1. Y6Ga2Al (P-62m), (10-10) surface, 6.7 Å film: LDA density of states within about 0.2 eV of the Fermi level 1.527 states/eV per atom
2. Sc2SnN (R-3m, rhombohedral), (11-20)-oriented surface, film 4.9 angstroms in thickness: r2SCAN+D3(BJ) density of states within about 0.2 eV of the Fermi level 0.935 states/eV per atom
3. PtPd6Ag2 (C2/m, monoclinic), (100)-oriented surface, film 8.3 angstroms in thickness: TM density of states within about 0.2 eV of the Fermi level 1.513 states/eV per atom
4. CePd2Si2, thin film exposing the (100) face, t ≈ 8 Å, outermost Ce atoms replaced with La: GGA-PBEsol (remark: doubtful) density of states within about 0.2 eV of the Fermi level 1.036 states/eV per atom
5. ordered In0.5Ga0.5As (R-3m, rhombohedral): r²SCAN density of states within about 0.2 eV of the Fermi level 0.528 states/eV per atom, mean Fermi velocity 7.597 10⁵ m/s
6. Mn4CuAl5 (P4/mmm, tetragonal): HSE density of states within about 0.2 eV of the Fermi level 0.311 states/eV per atom, spin polarisation near the Fermi level -28.46 %, largest spin moment on one atom 3.470 μB
7. Li2SrAg2P2 (R-3m, rhombohedral): r²SCAN density of states within about 0.2 eV of the Fermi level 0.053 states/eV per atom
8. HfPd4Al3 (R-3m), (11-20) surface, 11.0 Å film: r²SCAN density of states within about 0.2 eV of the Fermi level 0.445 states/eV per atom
9. elemental gallium (Cmcm, orthorhombic), (010)-oriented surface, film 8.0 angstroms in thickness: LDA+SOC density of states within about 0.2 eV of the Fermi level 0.514 states/eV per atom
10. ZrRuCoGa (F-43m, cubic), (110)-oriented surface, film 8.6 angstroms in thickness: r²SCAN density of states within about 0.2 eV of the Fermi level 0.548 states/eV per atom
11. CrP4 (C2/c): GGA-PBEsol density of states within about 0.2 eV of the Fermi level 0.177 states/eV per atom
12. Sr2MgZn (Fm-3m): HSE density of states within about 0.2 eV of the Fermi level 0.681 states/eV per atom, mean Fermi velocity 5.753 10⁵ m/s
13. Ba2IrO6 (Fm-3m): LDA density of states within about 0.2 eV of the Fermi level 0.585 states/eV per atom
14. NbPt2 (Immm, orthorhombic), (110)-oriented surface, film 6.8 angstroms in thickness: HISS density of states within about 0.2 eV of the Fermi level 0.415 states/eV per atom
15. ordered LaCuGe0.5Sn0.5 (P-6m2, hexagonal), (11-20)-oriented surface, film 6.6 angstroms in thickness: r2SCAN+SOC density of states within about 0.2 eV of the Fermi level 0.749 states/eV per atom
16. V8Mo4Cr (C2/m, monoclinic), (110)-oriented surface, film 7.6 angstroms in thickness: r2SCAN+rVV10 density of states within about 0.2 eV of the Fermi level 1.120 states/eV per atom
17. CrNi2 (I4/mmm, tetragonal), (001)-oriented surface, film 16.0 angstroms in thickness: LDA density of states within about 0.2 eV of the Fermi level 1.122 states/eV per atom
18. InGeTe3 (P21/m, monoclinic): WC density of states within about 0.2 eV of the Fermi level 0.436 states/eV per atom
19. Sc3RuPt2, thin film exposing the (10-10) face, roughly 12 Å in thickness, a {211} face of the cubic parent, outermost platinum substituted with iridium: HSE (remark: doubtful) density of states within about 0.2 eV of the Fermi level 0.428 states/eV per atom
20. Fe3Si4 (C2/m, monoclinic), (010)-oriented surface, film 3.6 angstroms in thickness: GGA-PBEsol density of states within about 0.2 eV of the Fermi level 0.790 states/eV per atom, spin polarisation near the Fermi level -29.63 %, largest spin moment on one atom 2.014 μB
21. LaRuSn, thin film exposing the (001) face, ca. 10 Å thick, in the ordered crystal's own setting, outermost La sites occupied by Y: GGA-PBEsol density of states within about 0.2 eV of the Fermi level 0.721 states/eV per atom
22. Sr3MgIn2, thin film exposing the (110) face, t ≈ 9 Å, outermost In atoms replaced with Sn: WC density of states within about 0.2 eV of the Fermi level 0.609 states/eV per atom
23. LaAu2ZnGa2 (P-3m1, trigonal), (11-20)-oriented surface, film 8.7 angstroms in thickness: HSE density of states within about 0.2 eV of the Fermi level 0.510 states/eV per atom
24. Y3Cu (P4/mmm, tetragonal), (110)-oriented surface, film 4.9 angstroms in thickness: GGA-PBEsol density of states within about 0.2 eV of the Fermi level 1.761 states/eV per atom
25. CrMnSe4 (P2/m), sheet, 2 layers: optB86b-vdW density of states within about 0.2 eV of the Fermi level 0.400 states/eV per atom, spin polarisation near the Fermi level 68.05 %, largest spin moment on one atom 2.958 μB
26. VAgAl2 (P4/mmm, tetragonal), (110)-oriented surface, film 5.8 angstroms in thickness: vdW-DF-C09 (remark: doubtful) density of states within about 0.2 eV of the Fermi level 0.617 states/eV per atom, spin polarisation near the Fermi level -39.63 %, largest spin moment on one atom 1.329 μB
27. Sr4Ca3 (I4/mmm, tetragonal), (101)-oriented surface, film 9.1 angstroms in thickness: HSE density of states within about 0.2 eV of the Fermi level 1.101 states/eV per atom
28. Co3Ag (P-6m2, hexagonal), (11-20)-oriented surface, film 3.9 angstroms in thickness: r²SCAN density of states within about 0.2 eV of the Fermi level 0.606 states/eV per atom, spin polarisation near the Fermi level -64.51 %, largest spin moment on one atom 2.085 μB
29. Zr3In, thin film exposing the (0001) face, t ≈ 10 Å, outermost In atoms replaced with Al: r²SCAN density of states within about 0.2 eV of the Fermi level 1.335 states/eV per atom
30. LaRuGe (P4/nmm, tetragonal), (100)-oriented surface, film 12.9 angstroms in thickness: HSE density of states within about 0.2 eV of the Fermi level 0.490 states/eV per atom
31. Ag4Al3 (Immm, orthorhombic), (100)-oriented surface, film 6.1 angstroms in thickness: HSE03 (remark: doubtful) density of states within about 0.2 eV of the Fermi level 0.352 states/eV per atom
32. ordered W0.5Mo0.5, thin film exposing the (111) face, t ≈ 7 Å, outermost W atoms replaced with Ru: HISS density of states within about 0.2 eV of the Fermi level 0.630 states/eV per atom